DFT results

[r2SCAN+rVV10] initially clean GaAs(110) with 4.4 adsorbed HCl molecules per nm², A = 1.35 nm² per surface cell (remark: from a provisional projection): ICOHP(Cl-Ga), mean for added Cl bonded to 1 Ga = -6.59 eV, average Cl–Ga ICOBI of added Cl atoms coordinated to 1 Ga = 0.89